DFT results

compound & symmetry & case & functional & remark & top zone-centre optical mode [1/cm] \\
\hline
ScIn$_{5}$N$_{6}$ & Pmm2, no. 25 & on the lattice of In5AlN6 & GGA-PBE & without LO-TO splitting & 619 \\